Simulation summary

| Crystal | Space group | System | Method | Remark | Surface energy [J/m2] |
|---|---|---|---|---|---|
| CuSn2As3 | Cc | (010) surface, 18.7 Å film | PBEsol | - | 0.66 |
| Nb2PdSi2 | P4/mbm | (100) surface, 19.1 Å film | r2SCAN+SOC | doubtful: it includes the strain energy of another functional's geometry | 2.48 |
| orthorhombic trinickel aluminide(100) slab | Pmmn, #59 | t_film = 6.1 Å | HSE06 | doubtful: it includes the strain energy of another functional's geometry | 1.99 |
| orthorhombic Ca3 N3 Ta1(001) slab | Cmcm, #63 | t_film = 5.1 Å | BLYP | doubtful: it includes the strain energy of another functional's geometry | 0.67 |
| monoclinic C3 Nb2 Y2(001) slab | C2/m, #12 | t_film = 10.9 Å | r2SCAN+D3(BJ) | - | 2.03 |
| La2Rh3Ge | P63/mmc | (10-10) surface, 9.7 Å film | PBEsol | - | 1.40 |
| tetragonal Au1 Ba1 Mg2 Si1(100) slab | I4mm, #107 | t_film = 9.1 Å | HSEsol | doubtful: it includes the strain energy of another functional's geometry | 0.93 |
| monoclinic F6 Sr1 Te1(100) slab | C2/m, #12 | t_film = 4.5 Å | r2SCAN | - | 0.32 |
| triclinic Ir1 Nb4 Ru5(100) slab | P-1, #2 | t_film = 8.9 Å | r2SCAN-L | doubtful: it includes the strain energy of another functional's geometry | 2.31 |
| tetragonal Ba1 Cu2 Sb2(100) slab | P4/nmm, #129 | t_film = 4.6 Å | PBEsol | - | 0.66 |
| orthorhombic Cr1 Mg2 N4 Sr1(010) slab | Pmn21, #31 | t_film = 11.2 Å | r2SCAN+rVV10 | - | 1.29 |
| tetragonal Al1 Cs1 Te2(100) slab | I4/mcm, #140 | t_film = 13.5 Å | r2SCAN | - | 0.19 |
| hexagonal C2 Se1 Te1 Zr4(11-20) slab | P-6m2, #187 | t_film = 6.9 Å | HSEsol | doubtful: it includes the strain energy of another functional's geometry | 2.08 |
| orthorhombic Al2 Cu1 Pd6(100) slab | Fmmm, #69 | t_film = 8.0 Å | r2SCAN+D3(BJ)-ATM | - | 1.88 |
| orthorhombic Mo3 V3 W2(100) slab | Immm, #71 | t_film = 4.6 Å | r2SCAN+SOC | - | 3.58 |
| rhombohedral Pb4 S4 Sn1 Te1(11-20) slab | R3m, #160 | t_film = 4.2 Å | LDA | doubtful: it includes the strain energy of another functional's geometry | 0.38 |
| monoclinic Ca2 Hf1 O6 Pb1(010) slab | P21/c, #14 | t_film = 11.6 Å | HISS | doubtful: it includes the strain energy of another functional's geometry | 1.32 |
| tetragonal Mg4 Nb1 Rh5(110) slab | P4/mmm, #123 | t_film = 8.8 Å | HSE06 | doubtful: it includes the strain energy of another functional's geometry | 1.75 |
| orthorhombic F4 Li1 V1(010) slab | Cmmm, #65 | t_film = 10.0 Å | WC | - | 0.17 |
| monoclinic F7 Sr1 Ta1(010) slab | P21/m, #11 | t_film = 10.8 Å | PET-MAD-S 1.6+D3(BJ) (machine-learned potential) | - | 0.41 |
| TiTaB3 | Cmcm | (001) surface, 10.7 Å film | HSE03 | doubtful: it includes the strain energy of another functional's geometry | 3.96 |
| tetragonal As2 Si1 Sr1(110) slab | I-42d, #122 | t_film = 12.6 Å | MS2 | doubtful: it includes the strain energy of another functional's geometry | 0.59 |
| rhombohedral Al5 As1 P3 Sb1(11-20) slab | R3m, #160 | t_film = 6.0 Å | HSE06 | - | 0.84 |
| Ca5Zn4Ga | P4/mmm | (101) surface, 10.6 Å film | HSE06 | doubtful: it includes the strain energy of another functional's geometry | 0.81 |